DFT results

A (100)-oriented surface of tetragonal Ti-Pd-Zn compound Ti2PdZn (No. 139) (t_film = 5.8 Å) was studied in mBEEF, where its DOS within ~0.2 eV of E_F equals 1.247 states/eV per atom.
A neutral Pd vacancy (V_Pd) (6-fold site) in tetragonal palladium copper selenide Pd5CuSe8 (No. 119) (28 atoms/cell) was studied in PBEsol, where its DOS within ~0.4 eV of E_F equals 0.539 states/eV per atom.